First-principles data

Crystal & Space group & System & Method & Remark & Result & experimental value \\
\hline
tetragonal Co2DySi2 & I4/mmm & (100) slab, t_film = 3.8 Å & r2SCAN meta-GGA & doubtful: the cell isn't fully relaxed & E$_{vac}$ − E$_{F}$ 4.08 eV & - \\
Mg$_{3}$Ir$_{2}$Ag & P4/mmm & (110) facet, thickness t = 9.0 Å & HSE06 hybrid DFT & - & E$_{vac}$ − E$_{F}$ 4.22 eV & - \\
ZrTiS$_{2}$Se$_{2}$ & - & nanosheet & HSE03 & - & conduction band minimum below the vacuum level 5.30 eV & - \\
SrHfO$_{3}$ & R-3c & antimony-on-hafnium substitution, 1/6 substitution & B3PW91 & - & theoretical maximum bandgap in the neighbourhood of the Fermi energy 3.256 eV; theoretical HOMO-LUMO gap 1.564 eV; total spin moment per cell 1 μ_B; largest atomic spin magnetic moment 0.355 μ_B & undoped SrHfO3 (cubic perovskite, Pm-3m): band gap 6.1 eV \\